Computed values

Task: estimate the PET-OMat-S (machine-learned potential) result for 24R-zinc sulphide [R3m] (under biaxial strain of +3% in the (11-20) plane).
Answer: strain energy E_s 14.57 meV/atom and average in-plane stress (tensile positive) 3.768 GPa

Task: estimate the PBEsol+D3 result for Mg2LiNaF6 [Amm2] (under biaxial strain of -1% in the (100) plane).
Answer: strain energy E_s 0.847 meV/atom and average in-plane stress (tensile positive) -1.345 GPa

Task: estimate the r2SCAN meta-GGA result for ordered W0.75Mo0.25O3 [Pmm2] ([010] axis strained uniaxially by +1.5%).
Answer: strain energy E_s 2.227 meV/atom and uniaxial tensile stress (negative in compression) 3.440 GPa

Q: What does PET-OMat-S (machine-learned potential) give for CoPtNi2Si4 [Pm] (+2% biaxial strain in the (010) plane, other dimensions held)?
A: The strain energy E_s is 11.68 meV/atom and the average in-plane stress (tensile positive) is 6.928 GPa.

Task: estimate the DFT (PBEsol) result for ordered Si0.25Ge0.75 [P-6m2] ([1-100] axis strained uniaxially by +2%).
Answer: strain energy E_s 3.725 meV/atom and uniaxial tensile stress (negative in compression) 2.635 GPa

Task: estimate the SevenNet-0 (machine-learned potential) result for TiSnSrBaO6 [Pmmm] (uniaxial ε_[001] = +1.5%, ε_⊥ = 0).
Answer: strain energy E_s 2.567 meV/atom and uniaxial tensile stress (negative in compression) 4.050 GPa

Task: estimate the DFT (PBEsol) result for PdCo5 [Amm2] (under biaxial strain of +1.5% in the (001) plane) (remark: doubtful).
Answer: strain energy E_s 6.086 meV/atom

Task: estimate the PET-OMat-S (machine-learned potential) result for NbCr3Ta2C6 [Pmmm] (uniaxial ε_[010] = +1.5%, ε_⊥ = 0).
Answer: strain energy E_s 3.496 meV/atom and uniaxial tensile stress (negative in compression) 6.830 GPa